Computed values

- hexagonal LiCuS(11-20) (P6₃/mmc), 5.8 Å thin film: revPBE+D3(BJ) (remark: doubtful: it includes the strain energy of another functional's geometry) γ_surf 1.11 J/m²
- cubic zirconium monogermanide (ZrGe) (Fm-3m), (001) surface, 5.4 Å thin film: LDA (remark: doubtful: it includes the strain energy of another functional's geometry) γ_surf 1.26 J/m²
- zinc-blende aluminium arsenide(110), 8.1 Å thin film: PBEsol (remark: doubtful: it includes the strain energy of another functional's geometry) γ_surf 0.80 J/m²
- rhombohedral TiVC₂(10-10) (R-3m), 4.3 Å thin film: r2SCAN (remark: doubtful: it includes the strain energy of another functional's geometry) γ_surf 4.08 J/m²
- stishovite (SiO2) (P42/mnm), (110) surface, 9.0 Å film: r2SCAN γ_surf 1.51 J/m² [experiment: SiO2 (phase not stated): mean surface energy 0.307 J/m² (silica)]
- monoclinic Zn₄S₃Se(010) (Cm), 7.7 Å thin film: PET-OMAD-S (machine-learned potential) γ_surf 0.41 J/m²
- orthorhombic NbW₂Mo₂(010) (Fmmm), 9.0 Å thin film: PW91 (remark: doubtful: it includes the strain energy of another functional's geometry) γ_surf 2.79 J/m²
- WMo2 (P-3m1), (10-10) surface, 7.7 Å film: EAM (force field) γ_surf 2.56 J/m²
- SnGeN2 (Ima2), (010) surface, 11.7 Å film: PBE γ_surf 0.99 J/m²
- rhombohedral GaBAsSb(11-20) (R3m), 5.7 Å thin film: PBE (remark: doubtful: it includes the strain energy of another functional's geometry) γ_surf 0.70 J/m²
- tetragonal YRh₂Si₂(100) (I4/mmm), 8.0 Å thin film: PBEsol γ_surf 2.18 J/m²
- rutile germanium oxide(100) (P4₂/mnm), 11.1 Å thin film: r2SCAN γ_surf 1.23 J/m²
- trigonal CoAl₂(11-20) (P-3m1), 6.9 Å thin film: MEAM (force field) γ_surf 1.53 J/m²
- monoclinic LiSbSe₂(010) (Cm), 8.4 Å thin film: PET-MAD-S 1.6 (machine-learned potential) γ_surf 0.25 J/m²
- orthorhombic AuGa(100) (Pnma), 6.2 Å thin film: r2SCAN (remark: doubtful: it includes the strain energy of another functional's geometry) γ_surf 0.88 J/m²
- AuCoAs2 (P-3m1), (11-20) surface, 7.7 Å film: r2SCAN (remark: doubtful: it includes the strain energy of another functional's geometry) γ_surf 0.75 J/m²